Computed values

Al2Ga2N3P (space group No. 160) ((0001) in-plane biaxial strain of +1%) was studied in DFT-r2SCAN, where its volume equals 13.0 Å³ per atom. Within DFT-PBEsol, Co3RuGe3Si (space group No. 146) is found to have a volume of 12.3 Å³ per atom.